Simulation summary

orthorhombic AgTaSeS$_2$ (Cmcm, orthorhombic) by MS-PBEl (remark: doubtful: it includes the strain energy of another functional's geometry) -> ΔE$_{mix}$ vs. Cmcm AgTaS$_3$ and Cmcm AgTaSe$_3$ 10.09 meV per atom